Computed values

r²SCAN+rVV10 gives the Ag(111) surface carrying 4.6 adsorbed oxygen atoms per nm², with no termination before adsorption (in-plane supercell area: 0.86 nm2) (remark: a rebuilt layer, which a real surface needn't reach; from a provisional projection) a mean O-Ag ICOHP (added O bonded to 3 Ag) of -2.20 eV and a mean O-Ag bond order ICOBI (added O bonded to 3 Ag) of 0.35.